* monoclinic O<sub>2</sub>Zr (space group P2<sub>1</sub>/c), interstitial Ta (Ta<sub>i</sub>): hybrid DFT (HSE06) (remark: a lower state may be missing; an unsure finite-size correction; this method missed its lab check on levels) emission width at 300 K (electron capture at charge +5) 0.67 eV
* tetragonal (P42/nmc) ZrO2 with Gd on 6.25% of the cation sites and compensating vacancies on 1.56% of the O sites, clamped to the polar phase's (001) plane at -3% biaxial strain, in its own lowest orientation, one quasi-random Zr30Gd2O63 cell: r2SCAN+rVV10 mean Bader charge of Gd 2.21 e, mean Bader charge of Zr 2.69 e, mean Bader charge of O -1.35 e
* Si-I, Te substitutional (TeSi), ground-state configuration in each charge state: DFT (r2SCAN) transition level above valence band (+1/0) 0.68 eV, pressure coefficient of the transition level's height above the valence band (+1/0) -12 meV/GPa, pressure coefficient of the transition level's depth below the conduction band (+1/0) -6 meV/GPa [measured: Si (Fd-3m): defect level below the conduction band = 202 meV (for Te, donor, thermal ionisation energy)]
* clean Ru(0001), reaction C4H9S* + H2O → BuSH + OH* at a full inhibitor layer of butanethiol (bound by BuSH → C4H9S* + ½ H2; 5.7 per nm²), in-plane cell area 1.57 nm²: rev-vdW-DF2//r2SCAN+rVV10 (remark: r2SCAN+rVV10 missed its lab check on layers' densities and losses) reaction energy (from the separated reactants to the adsorbed products) 0.96 eV, reaction energy (from the separated reactants to the separated products) 2.06 eV, reaction energy (from the separated reactants to the separated products, with the surface annealed) 1.43 eV, desorption energy of the gaseous product 1.10 eV
* Sc + Pd system (two neutral atoms in free space), lowest-energy electronic solution found, interaction potential in units of the bare nucleus–nucleus Coulomb energy: scalar-relativistic r2SCAN (remark: not checked against measurements) screening function (0.25 Å apart) 0.179, screening function (0.3 Å apart) 0.143, screening function (0.35 Å apart) 0.112, screening function (0.4 Å apart) 0.0893, screening function (0.45 Å apart) 0.0725, screening function (0.5 Å apart) 0.0595
* β-Ga<sub>2</sub>O<sub>3</sub>(010) slab with a fluorinated surface holding 11.6 F per nm², reaction Ga(OCH3)* + F* + Si(CH3)3(OCH3)(g) → Ga(OCH3)2* + SiF(CH3)3(g) at a top Ga atom (originally bonded to 3 F and 2 O), 1.37 nm² slab cell: ωB97M-V//r2SCAN+rVV10 (remark: not checked against measurements; the surface is metastable, as it has a lower form) reaction energy of the ligand's uptake -0.63 eV
* layer of atomic O on the Al-terminated θ-CuAl2(001) surface, 5.5 × 10¹⁴ O atoms/cm²: rev-vdW-DF2 (remark: this method missed its lab check on pure metals) mean adsorption energy per O atom (O taken from gaseous H2O minus H2, negative if exothermic) -2.33 eV
* an isolated pair of neutral Sc and Au atoms, lowest electronic state found, relative to the separate atoms: scalar-relativistic Hartree-Fock (remark: not checked against measurements) interaction energy (0.3 Å apart) 9382.8 eV, interaction energy (0.35 Å apart) 6296.5 eV, interaction energy (0.4 Å apart) 4329.7 eV, interaction energy (0.45 Å apart) 3052.6 eV, interaction energy (0.5 Å apart) 2212.0 eV, interaction energy (0.6 Å apart) 1239.4 eV
* a single Ta adatom at a close-packed step of W(110): transition-state theory on PBEsol with r2SCAN+rVV10's prefactor (remark: the same calculation in r2SCAN+rVV10 missed its lab check on barriers) rate per path of hopping along the step's foot (25 °C) 0.12 s⁻¹, rate per path of hopping along the step's foot (100 °C) 56 s⁻¹, rate per path of hopping along the step's foot (250 °C) 59000 s⁻¹, rate per path of hopping along the step's foot (400 °C) 2.8e+06 s⁻¹
* the transition state of the gas-phase oxidative addition RhCl(PF3) + HCl → RhHCl2(PF3), triplet path: ωB97X-D3(BJ) magnitude of the imaginary frequency 696 cm-1, total Hirshfeld charge on the first reactant's atoms 0.13 e, net spin population on the first reactant's atoms 1.86
* Al(111) substrate with a pseudomorphic Ag coating: DFT-PBEsol (remark: the same calculation in r2SCAN+rVV10 missed its lab check on wetting) energy per atom to add monolayer 1 from the unstrained bulk metal (negative if it wets) -0.09 eV, energy per atom to add monolayer 2 from the unstrained bulk metal 0.00 eV, energy per atom to add monolayer 3 from the unstrained bulk metal 0.02 eV, change in surface energy from the first monolayer, against the bulk metal -0.20 J/m², binding energy per atom of the first monolayer against free atoms (positive if bound) 3.17 eV, energy per atom to bury the first monolayer under the substrate's top layer -0.03 eV
* SrHfO<sub>3</sub> with the perovskite structure, (111)-oriented single-domain P21/c film, misfit strain u<sub>m</sub> = +2%, pseudocubic axes ordered a ≤ b ≤ c, 0 K, fixed-strain boundary conditions: DFT (LDA) (remark: not checked against measurements) permittivity between fields of ±1 MV/cm (normal to the film) 27.7, polarization induced by 1 MV/cm (normal to the film) 2.36 μC/cm², energy density stored at 1 MV/cm (normal to the film) 1.18 J/cm³
* β-N<sub>4</sub>Si<sub>3</sub>, interstitial C (C<sub>i</sub>), total spin moment of 1 μB in the -1 charge state and 0 μB in the -2 charge state, with a metastable structure in the -2 charge state: DD-r2SCAN (remark: one vibration describes it poorly; such barriers missed their lab check, and real ones can be far lower) classical capture barrier from the configuration-coordinate curves (electron capture at charge -1) 1.70 eV, Marcus capture barrier (electron capture at charge -1) 0.20 eV, Marcus capture barrier (hole capture at charge -2) 1.51 eV
* a single Ag adatom at a B step (with a triangular microfacet) of Ag(111): DFT-PBEsol (remark: the same calculation in r2SCAN+rVV10 missed its lab check on barriers) hopping barrier on the upper terrace 0.068 eV, hopping barrier along the step's foot 0.341 eV, barrier for descending the step by a hop, from its upper edge 0.382 eV, Ehrlich-Schwoebel barrier by a hop (descent saddle less terrace saddle) 0.307 eV, barrier for descending the step by exchange, from its upper edge 0.226 eV, Ehrlich-Schwoebel barrier by exchange (descent saddle less terrace saddle) 0.151 eV
* SiH<sub>4</sub>* + Cl* -> SiH<sub>3</sub>* + HCl* step on the Si-terminated C54-TiSi<sub>2</sub>(111) slab: optB88-vdW//rev-vdW-DF2 (remark: not checked against measurements; a pose with a barely broken bond is lower) reaction energy (each species adsorbed separately) 0.70 eV
* wurtzite AlN with 4.17% Zn on the cation sublattice and 4.17% O on the anion sublattice, 0 GPa, Al<sub>46</sub>Zn<sub>2</sub>N<sub>46</sub>O<sub>2</sub> quasirandom supercell, single configuration, one polar domain: r2SCAN+rVV10 clamped-ion piezoelectric constant e33 -0.44 C/m², internal-strain part of the piezoelectric constant e33 1.93 C/m², clamped-ion elastic constant C33 468 GPa
* cubic AlCo (space group Pm-3m), one F atom captured by the Al monovacancy: RPBE on rescaled r2SCAN geometries (remark: not checked against measurements; run without spin, though r2SCAN would give the crystal moments; run without spin, though it lies lower with spin) log10 of the vacancies per host atom needed to trap half of the F (100 °C) -34.7, log10 of the vacancies per host atom needed to trap half of the F (400 °C) -19.9, log10 of the vacancies per host atom needed to trap half of the F (800 °C) -13.1
* amorphous In-Ga-Zn oxide (In:Ga:Zn = 1:3:6), O atom (bonded to 1 Ga and 3 Zn; 3.86 Å from the defect) at an O vacancy holding one H (charge -1; as H on metal; the missing O was bonded to 1 In, 1 Ga and 1 Zn; nearest metals Ga at 2.1 Å, Zn at 2.3 Å, Zn at 3.1 Å, In at 3.4 Å and Zn at 3.5 Å): LAK on r2SCAN geometries (remark: such values missed their lab check; a learned potential made the glass; it may ionize in a larger cell; metals trap two of the electrons, and in HSE06 such forms are almost never as stable as charge +1) quadrupole coupling C_Q of ¹⁷O -0.85 MHz
* hexagonal BN, B-site C (CB), at the measured lattice, charge +1, D3h symmetry, atom: the defect's C, with 3 N as neighbours: DFT (r2SCAN) single-atom (Einstein) wavenumber (stiffest axis, with all other atoms held) 1202 cm-1, single-atom (Einstein) wavenumber (middle axis, with all other atoms held) 1199 cm-1, single-atom (Einstein) wavenumber (softest axis, with all other atoms held) 688 cm-1
* fourth intermediate in the aqueous cleavage of the Si-N bond of Si(NHSiH3)2(NH2)-NH2 (a cluster model of silicon nitride) by water (helped by H2PO4⁻), 3 further explicit waters, etchant at 1 mol/L, associative path; at this point: adduct: B3LYP-D4/C-PCM Si-N distance (bond to the leaving group) 2.015 Å
* F + Sb system (two neutral atoms in free space), lowest-energy electronic solution found, head-on encounter, energy as E<sub>CM</sub>: scalar-relativistic Hartree-Fock (remark: not checked against measurements) distance of closest approach (at 1000 eV) 0.4866 Å, distance of closest approach (at 3000 eV) 0.3175 Å
* wz-AlN with a cation-site In concentration of 33.3%, zero stress, single Al<sub>32</sub>In<sub>16</sub>N<sub>48</sub> SQS, homogeneous polarization switching via the nonpolar h-BN-like phase: DFT (LDA) (remark: the same calculation in r2SCAN+rVV10 missed its lab check; real films switch at far lower fields) intrinsic coercive field from the path's steepest slope (forward) 34.8 MV/cm, intrinsic coercive field from the path's steepest slope (backward) 35.1 MV/cm
* H interstitial close to the Si(001)/Si<sub>3</sub>N<sub>4</sub> interface, Δz = 1.6 Å into Si from interface 2, 2 Si bonded in the +1 state, 1 Si in the -1 state: TASK (remark: one site in one model; shallow levels aren't counted) stable charge with the Fermi level at the VBM of Si 1 e, stable charge with the Fermi level at the CBM of Si -1 e
* sapphire (Al<sub>2</sub>O<sub>3</sub>), Al-site Y (YAl), M<sub>tot</sub> = 1 μ_B at q = +1, M<sub>tot</sub> = 0 μ_B at q = 0: hybrid DFT (HSE06) (remark: from an extrapolated curve; such barriers missed their lab check, and real ones can be far lower) classical capture barrier from the configuration-coordinate curves (hole capture at charge 0) 0.16 eV, Marcus capture barrier (hole capture at charge 0) 0.19 eV
* B<sub>2</sub>H<sub>6</sub> on am-InGaZnO<sub>4</sub> with a surface OH concentration of 6.9×10¹⁴ cm⁻², adsorbed without dissociation, 0.86/nm²: ωB97M-V//r2SCAN+rVV10 (remark: not checked against measurements; one small patch, and a learned potential made the glass; the surface is metastable, as it has a lower form; at best metastable, as a reacted form is lower in r2SCAN+rVV10) adsorption energy (negative if bound) -0.43 eV
* In-Ga-Zn oxide (amorphous, 1:3:2 metal atomic ratio), O atom (bonded to 1 In, 2 Ga and 1 Zn at 1.87 to 2.46 Å), quenched, defect-free, sample ID 7: r2SCAN with semicore states (remark: such values missed their lab check; a learned potential made the glass) quadrupole coupling C_Q of ¹⁷O -2.25 MHz
* gaseous Li(O2CH), name: (formato)lithium: ωB97X-D3(BJ) zero-point energy 0.659 eV, lowest harmonic wavenumber 246 cm-1, highest harmonic wavenumber 3014 cm-1
* oxygen vacancy with incorporated sulfur near the interface of amorphous SiO<sub>2</sub> on amorphous InGaZnO<sub>4</sub>, model 2, 3.2 angstroms inside the InGaZnO<sub>4</sub> (amorphous) from interface 1: DFT (r2SCAN) (remark: one site in one model; a nearby site is lower; a lower state of another sort isn't counted; a lower structure may be missing; not checked against measurements) binding energy (positive if bound) relative to a free S atom (Fermi level at the VBM of amorphous InGaZnO4) 2.36 eV, binding energy (positive if bound) relative to a free S atom (Fermi level at mid-gap of amorphous InGaZnO4) 3.87 eV
* wurtzite-type ZnO containing Ga at 4.17% of cation sites and charge-balancing cation vacancies at 2.08% of cation sites, zero stress, one Zn<sub>45</sub>Ga<sub>2</sub>O<sub>48</sub> special quasirandom structure (SQS): DFT-PBEsol (remark: not checked against measurements) lattice constant a 3.230 Å, lattice constant c 5.206 Å
* NH<sub>2</sub> adlayer on the Cu(111) surface, slab cell with a surface area of 0.9 nm²: optB88-vdW//rev-vdW-DF2 (remark: a forced packing, past saturation) mean formation energy per adsorbate (14.4 per nm², against NH3(g) and H2(g)) 0.81 eV
* oxygen vacancy close to the Si(001)–SiO<sub>2</sub> interface in structural model 2, z = 0.8 Å into Si, with z = 0 at interface 1: DFT (r2SCAN) (remark: one site in one model; shallow levels aren't counted) stable charge across the gap of Si 0.00 e
* tetragonal Mo<sub>2</sub>N (space group I4<sub>1</sub>/amd), N-site Ni (NiN), Δμ<sub>i</sub> ≤ 0 and vacancy E<sub>f</sub> ≥ 0 as the only bounds on the rich limits, no limits from other compounds: DFT (r2SCAN) (remark: not checked against measurements; the host's order may not be its lowest; the perfect host can distort, which makes this less sure) solution energy (Mo-rich, Ni from bulk Ni) 3.55 eV, solution energy (N-rich, Ni from bulk Ni) 3.59 eV